First-principles data

Compound & Space group & Theory & Conduction-band effective mass [m0] \\
\hline
MgCdZn4Se4STe & P1 & DFT-LDA & 0.10 \\